Computed values

WF₂Cl⁻ formation by electron attachment to gas-phase WF₃Cl with loss of a neutral fluorine atom / r2SCAN-D4//ωB97X-D3(BJ) (remark: not checked against measurements; a ground state's spin is unsure) / thermochemical onset at 0 K: 4.12 eV
gas-phase dissociative ionization e⁻ + Et2S → CH3CH2S + C2H5⁺ + 2 e⁻, parent molecule: diethyl sulfide / r2SCAN-D4//ωB97X-D3(BJ) (remark: not checked against measurements) / thermochemical onset at 0 K: 11.05 eV
AsF⁻ formation by electron attachment to gas-phase AsF₂ with loss of a neutral fluorine atom / B2GP-PLYP-D3(BJ)//ωB97X-D3(BJ) (remark: not checked against measurements) / thermochemical onset at 0 K: 3.59 eV
FeI(CO)₂⁻ formation by electron attachment to gas-phase FeI₂(CO)₂ with loss of a neutral iodine atom / r2SCAN-D4//ωB97X-D3(BJ) (remark: not checked against measurements; a ground state's spin is unsure) / thermochemical onset at 0 K: -0.72 eV
electron-impact ion-pair formation from gas-phase AlH₂(PH₃) producing AlH₂⁻ and PH₃⁺ / PBE0-D3(BJ)//ωB97X-D3(BJ) (remark: not checked against measurements) / thermochemical onset at 0 K: 9.41 eV
gas-phase dissociative electron attachment e⁻ + W(NtBu)2(NMe2)2 → W(NtBu)(NMe2)2⁻ + NtBu / r2SCAN-D4//ωB97X-D3(BJ) (remark: not checked against measurements) / thermochemical onset at 0 K: 5.16 eV
the gas-phase dissociative electron attachment e⁻ + TaH2F2 → TaH2F + F⁻ / B2GP-PLYP-D3(BJ)//ωB97X-D3(BJ) (remark: not checked against measurements) / thermochemical onset at 0 K: 3.33 eV
the gas-phase ion-pair formation e⁻ + Rh(CO)4 → Rh(CO)3⁻ + CO⁺ + e⁻ / ωB97M-V//ωB97X-D3(BJ) (remark: not checked against measurements) / thermochemical onset at 0 K: 12.89 eV
gas-phase dissociative electron attachment e⁻ + Hf(EtCp)(NMe2) → Hf(EtCp) + NMe2⁻ / ωB97M-V//ωB97X-D3(BJ) (remark: not checked against measurements; spin-contaminated) / thermochemical onset at 0 K: 3.40 eV
gas-phase dissociative electron attachment e⁻ + BMe2(OSiH3) → BMe2⁻ + SiH3O / B2GP-PLYP-D3(BJ)//ωB97X-D3(BJ) (remark: not checked against measurements) / thermochemical onset at 0 K: 6.47 eV
electron-impact fragmentation of PtO(OH)₂ gas into the cation Pt(OH)₂⁺ and the atomic anion O⁻ / CCSD(T)//ωB97X-D3(BJ) (remark: not checked against measurements; some of this molecule's thresholds have a large triples correction; a ground state's spin is unsure) / thermochemical onset at 0 K: 11.39 eV
SiCl₃⁺ + InCl₂ + 2e⁻ fragmentation channel of gas-phase In(SiCl₃)Cl₂ under electron impact / PBE0-D3(BJ)//ωB97X-D3(BJ) (remark: not checked against measurements) / thermochemical onset at 0 K: 10.38 eV